According to GGA-PBEsol, Hf$_{5}$Si$_{3}$ (No. 193) has a modulus of rigidity (G) of 93 GPa and a tensile modulus of 232 GPa. At the r²SCAN level, the Ta$_{2}$MnAl$_{3}$ (11$\bar{2}$0) surface (No. 166) shows a γ$_{surf}$ of 2.17 J m⁻². According to r²SCAN, Ba$_{3}$FeRu$_{2}$O$_{9}$ (No. 194) has an average volume per atom of 13.4 Å^3/atom. According to HSE06, intrinsic part, bands filled at 300 K, Hf$_{4}$C$_{3}$ (No. 15) has a spin Hall conductivity (HSE06) of -236 ħ/e S/cm and a σ$_{SH}$ (HSE06, spin ∥ spin current) of 116 ħ/e S/cm. At the DD-r2SCANH with spin-orbit coupling level, K$_{2}$Pd$_{3}$S$_{4}$ (No. 70) shows a DD-r2SCANH minimum direct gap minus fundamental gap of 0.05 eV. At the r2SCAN+rVV10 level, Mg4ZnSe5 (P21) shows a net magnetic moment μ of 0.00 μB per atom. At the r2SCAN+rVV10 level, Rb2HgSnSe4 (I-42m) shows a net magnetic moment μ of 0.00 μB per atom. At the HSE06 level, beryllium diphosphide (No. 15) shows a net magnetic moment μ of 0.00 μB per atom. At the Boltzmann equation in r2SCAN level, TaVO4 (I41md) (remark: without scattering by spins) shows a max/min LTC anisotropy at room temperature (DFT-r2SCAN + BTE) of 1.05, a κ$_{lat}$ along the lowest-conductivity axis (T = 300 K, BTE, r²SCAN) of 10.60 W m⁻¹ K⁻¹ and a r2SCAN direction-averaged lattice thermal conductivity κ$_{L}$ at room temperature of 10.9 W m⁻¹ K⁻¹. According to G₀W₀@r2SCAN (with r2SCAN's spin-orbit coupling added), Zr$_{3}$MoN$_{6}$ (No. 36) has a minimum vertical band gap from one-shot GW with spin-orbit coupling of 2.68 eV and a calculated difference between the direct and fundamental band gaps (G0W0+SOC) of 0.27 eV. According to r²SCAN, BaLaCuS$_{3}$ (No. 62) has an average volume per atom of 23.8 Å^3/atom. According to r2SCAN+rVV10, YInSe$_{3}$ (No. 160) has an average volume per atom of 28.6 Å^3/atom. At the GGA-PBEsol level, the TbScTe (111) surface (No. 129) shows a vacuum work function of 3.27 eV. According to r²SCAN, SrSb$_{3}$O$_{7}$ (No. 62) has an incompressibility of 43 GPa. At the r2SCANh level, CsNbS$_{5}$ (No. 14) shows an average volume per atom of 27.0 Å^3/atom. According to HSE06, Lu2Te3 (Fddd) has a calculated min. direct gap of 1.23 eV. According to r²SCAN, K$_{2}$PdTe$_{2}$ (No. 71) has an electronic dielectric permittivity ε$_{el}$ (r2SCAN meta-GGA) of 6.98. At the r²SCAN level, CuAl2-type Ta$_{2}$Ni shows an ω$_{p}$,mid/ω$_{p}$,max (principal values) of 0.86, a solar absorption efficiency of a flat surface of 39 %, a visible light transmission (VLT) at 200 nm film thickness of 0.00 %, a negative of the ratio of the real to the imaginary part of the permittivity at 555 nm of 0.16, a 555 nm reflectivity of 58 % and a polarised reflectance contrast ΔR at 555 nm of 5 points. At the HSE06, on the structure from r2SCAN level, Ca5VO6 (C2/m) shows an optical permittivity ε$_{opt}$ of 3.67. At the HSE06 level, scheelite-type lutetium orthoarsenate shows a calculated energy gap of 5.87 eV. According to G₀W₀@r2SCAN, MgPdAl (No. 62) (start: r²SCAN) has a hot-electron lifetime at 2 eV (G0W0) of 8.6 fs, a hot-electron inelastic mean free path at 2 eV calculated with G0W0 of 7.1 nm, an inelastic lifetime τ of 2 eV holes in the G0W0 approximation of 7.7 fs, a hole IMFP at 2 eV (G0W0) of 4.2 nm and a hot-electron inelastic mean free path at 5 eV calculated with G0W0 of 2.0 nm. According to DD-r2SCANH with spin-orbit coupling, Tl2Ti2O7 (C2/m) has a DD-r2SCANH minimum direct gap minus fundamental gap of 0.09 eV. At the r2SCAN+rVV10 level, Mg2NbN2 (P-3m1) shows a mass per unit volume of 4.50 g/cm^3, an energy above the convex hull of competing phases of 164 meV/atom, a cohesive energy (E$_{coh}$) of 4.95 eV atom⁻¹ and a DOS at E$_{F}$ of 0.40 per eV per atom. According to r2SCAN+U, BaGeTeO$_{6}$ (No. 149) has a ΔE$_{f}$ of -2.06 eV atom⁻¹.